Calculated properties

Formula, Symmetry, expt., Theory, Result
monoclinic C11H17NO2, "P2_1, No. 4", -, r2SCAN+rVV10 shifted to the HSE06 gap, absorption threshold for vertical transitions at α = 1 μm⁻¹ 5.36 eV; theoretical onset–gap separation (E_onset − E_gap) 0.13 eV; absorption threshold for vertical transitions at α = 10 μm⁻¹ 5.56 eV; direct contribution to the absorption coefficient at 589 nm 0.00 per μm; theoretical maximum power conversion efficiency of a 0.5 μm thick solar cell from direct absorption 0.0 %
TlCdIBr2, P21/m, -, r2SCAN+rVV10, "m*_DOS (electrons) 0.55 m₀; effective density of states in the conduction band at 300 K 1e+19 cm⁻³; energy difference between the first and second conduction bands 0.60 eV; hole eff. mass 1.1 m₀; m*_DOS,h 2.4 m₀; NV (300 K) 9.2e+19 cm⁻³"
FrTi2Cl7, P21/m, -, r2SCAN+U+rVV10, magnetization M 0.00 μB/atom
triclinic C10H12Cl2CuN4O2, "P-1, No. 2", -, r2SCAN+rVV10, hole mass mh at 22 degrees from [110] 11 m₀; hole mass mh at 15 degrees from [1−10] 15 m₀
ScMgZnSn, Pmmm, -, r2SCAN, lightness (L*) 81; a* value -1; CIE b* 1; chroma (C*ab) 1
monoclinic Ce1 Pb1 Se4 Tl2, "P2/m, No. 10", -, r2SCAN+rVV10, dNN(Ce–Se) 2.83 Å; dNN(Pb–Se) 3.04 Å; dNN(Tl–Se) 3.20 Å
tetragonal B2 Rh5 Sc2 Ti1, "P4/mbm, No. 127", -, r2SCAN, number of electrons in occupied 2p states per B atom 2.5; occupied B 2p band center relative to the Fermi level -4.65 eV
K2Ce2MgSe6, C2/m, -, r2SCAN+rVV10, principal EFG component Vzz at the K site -1.46 ×10²¹ V/m²; EFG asymmetry parameter η at the K site 0.03; absolute value of the nuclear quadrupole coupling constant of potassium 2.14 MHz; maximum potassium nuclear quadrupole resonance (NQR) frequency 1.07 MHz; principal EFG component Vzz at the Ce site 5.85 ×10²¹ V/m²; EFG asymmetry parameter η at the Ce site 0.04
monoclinic Al1 Cs1 O8 Se2, "C2/m, No. 12", -, r2SCAN, electron effective mass m* 0.63 m₀
Sc2AsSe, Pmmn, -, r2SCAN, Re εr at 633 nm wavelength 6.0; absorptive part ε2 of the complex permittivity for 633 nm light 4.8
monoclinic Ag1 O7 P2 V1, "P2_1/c, No. 14", -, r2SCAN+U, "m*_DOS (electrons) 13 m₀; effective density of states in the conduction band at 300 K 1.2e+21 cm⁻³; splitting between the lowest CB and the next like-spin CB 0.00 eV; energy offset to the CBM of the other spin channel 1.28 eV; hole eff. mass 8.6 m₀; m*_DOS,h 6.1 m₀"
V3NiC, P21/m, -, r2SCAN, plasma energy 2.66 eV; root mean square (RMS) electron velocity on the Fermi surface 2.02 ×10⁵ m/s; resistivity–mean free path product (ρλ) 16.3 ×10⁻¹⁶ Ω m²; minimum plasma frequency 2.02 eV; maximum Drude plasma frequency 3.25 eV; resistivity scaling figure of merit ρλ for the best axis 11.8 ×10⁻¹⁶ Ω m²
Nb14MoRu, Cmmm, -, r2SCAN, ρλ along the worst axis 10.0 ×10⁻¹⁶ Ω m²
La2CuPtO6, P21/c, -, HSE06, maximum absolute local magnetic moment on Cu (atomic-sphere integration) 0.75 μB
CaZn5Ga7, Imm2, -, r2SCAN, ⟨V_Bader⟩(Ca) 14.3 Å³; ⟨V_Bader⟩(Zn) 15.4 Å³; ⟨V_Bader⟩(Ga) 18.7 Å³
SrSnO3, R-3c, SrSnO3 (Pnma): band gap = 4.16 eV, r2SCAN+SOC, r2SCAN band gap with spin-orbit coupling 2.57 eV
C7H4N2O2Se, P21, -, r2SCAN+rVV10, principal EFG component Vzz at the Se site -60.5 ×10²¹ V/m²; EFG asymmetry parameter η at the Se site 0.76
monoclinic Cu1 Na4 O8 Pt3, "C2/m, No. 12", -, r2SCAN, energy above hull (E_hull) 43 meV atom⁻¹; atomisation energy per atom 4.13 eV atom⁻¹; crystal density 7.62 g/cm^3; E_form (SOC) -1.145 eV atom⁻¹; atomization energy per atom with SOC 4.04 eV atom⁻¹
monoclinic Ce1 Cs1 S4 V1, "P2_1/m, No. 11", -, r2SCAN+rVV10, formation energy from the elements -1.67 eV atom⁻¹
SrAuGa6, P4/mmm, -, r2SCAN, shear modulus 22.7 GPa; Young's modulus 61.3 GPa; Poisson's ratio ν 0.35; crystal density 7.24 g/cm^3; bulk modulus of elasticity 66.5 GPa; A^U 0.46
Y2Pt12Si7, P-3, -, r2SCAN, ρλ along the worst axis 53.4 ×10⁻¹⁶ Ω m²
monoclinic Bi1 Mg4 Sn1, "C2/c, No. 15", -, r2SCAN, plasma energy 4.12 eV; root mean square (RMS) electron velocity on the Fermi surface 7.71 ×10⁵ m/s; resistivity–mean free path product (ρλ) 23.2 ×10⁻¹⁶ Ω m²; minimum plasma frequency 3.71 eV; maximum Drude plasma frequency 4.65 eV; resistivity scaling figure of merit ρλ for the best axis 18.9 ×10⁻¹⁶ Ω m²
La3FeSn, Pm-3m, -, r2SCAN, formation energy from the elements -0.34 eV atom⁻¹
monoclinic Au1 Ba4 Cl2 Rh1, "P2/m, No. 10", -, r2SCAN+rVV10, plasma energy 2.55 eV; root mean square (RMS) electron velocity on the Fermi surface 3.70 ×10⁵ m/s; resistivity–mean free path product (ρλ) 29.4 ×10⁻¹⁶ Ω m²; minimum plasma frequency 1.07 eV; maximum Drude plasma frequency 3.05 eV; resistivity scaling figure of merit ρλ for the best axis 21.0 ×10⁻¹⁶ Ω m²